Computed values

At the harmonic transition-state theory on RPBE//rev-vdW-DF2 level, the reaction Ir(acac)* → Ir* + acac* on Ir(100) (acac: acetylacetonate) (remark: no saddle was found on the path) shows a decadic logarithm of the forward rate coefficient in s⁻¹ at 200 °C of 7.0, a decadic logarithm of the forward rate coefficient in s⁻¹ at 300 °C of 8.3, a decadic logarithm of the forward rate coefficient in s⁻¹ at 400 °C of 9.3 and a log₁₀(k_−1/s⁻¹), reverse step, per site with θ = 1 for each reacting adsorbate, T = 300 °C of 8.4.